First-principles data

| formula | symmetry | system | theory | remark | calculated E_gap [eV] |
|---|---|---|---|---|---|
| NaBa3SbO6 | R-3c | - | DFT-LDA | - | 3.26 |
| PdGa2 | Fm-3m | - | r2SCAN meta-GGA | - | 0.00 |
| antifluorite K2Se | - | - | HSE06 hybrid DFT | - | 3.06 |
| rhombohedral Lu3O3SCl | R-3m | - | HSE06 hybrid DFT | - | 4.35 |
| rhombohedral CaHgO2 | R-3m | start: r²SCAN | GW (G0W0@r2SCAN) | - | 4.37 |
| Cs3RbH4 | Im-3m | - | HSE06 hybrid DFT | - | 3.09 |
| SrUO4 | Pbcm | - | HSE06 hybrid DFT | - | 4.03 |
| orthorhombic UGaSi | Imma | - | r2SCAN meta-GGA | - | 0.00 |
| Ag2Si2O5 | Pc | - | DD-r2SCANH with spin-orbit coupling | - | 4.49 |
| tetragonal Ca4Bi2Te | I-42d | - | HSE06 hybrid DFT | - | 1.71 |
| rhombohedral Ca2CuO2Cl | R-3m | - | HSE06 hybrid DFT | - | 4.21 |
| tetragonal In2ZrBr6 | P4/mnc | - | HSE06 hybrid DFT | - | 2.85 |
| cubic Be4TeSe3 | P-43m | - | HSE06 hybrid DFT | - | 2.81 |
| rhombohedral KSbF6 | R-3 | - | DFT-LDA | - | 5.13 |
| monoclinic K3RhCl6 | P2_1/c | - | HSE06 hybrid DFT | - | 3.57 |
| SnTa2O6 | C2/c | - | HSE06 hybrid DFT | - | 3.06 |
| trigonal RbAlP2O6Cl2 | P-3m1 | - | r2SCAN meta-GGA | - | 5.04 |
| cubic Dy3Ni6Ga2 | Im-3m | - | r2SCAN meta-GGA | 4f levels left out | 0.00 |
| triclinic Pb7PtI16 | P-1 | - | HSE06 hybrid DFT | - | 2.24 |
| monoclinic Nb2Mo2O11 | C2/m | - | HSE06 hybrid DFT | - | 3.16 |
| cubic RaTe | Fm-3m | - | r2SCAN+rVV10 | - | 2.16 |
| MgCu2-type TbAl2 | - | - | BEEF-vdW | 4f levels left out | 0.00 |
| triclinic Nd2P2SeS | P-1 | - | HSE06 hybrid DFT | 4f levels left out | 0.85 |
| monoclinic PbTaF7 | P2_1/m | - | HSE06 hybrid DFT | - | 6.81 |
| monoclinic Cu2Re3Se6 | C2/c | - | HSE06 hybrid DFT | - | 1.49 |
| LuRhPo | F-43m | - | HSE06 hybrid DFT | - | 0.00 |
| orthorhombic Rb2ZnO2 | Ibam | - | HSE06 hybrid DFT | - | 3.56 |
| monoclinic YSiCl5 | C2/m | - | HSE06 hybrid DFT | - | 4.30 |
| tetragonal Th2BiSb3 | P-4m2 | - | r2SCAN+rVV10 | - | 0.00 |
| monoclinic MgZn7C4O16 | Pm | - | r2SCAN meta-GGA | - | 3.77 |
| rutile CrO2 | P42/mnm | - | HSE06 hybrid DFT | - | 0.00 |
| orthorhombic Th2Rh2Pb | Immm | - | r2SCAN meta-GGA | - | 0.00 |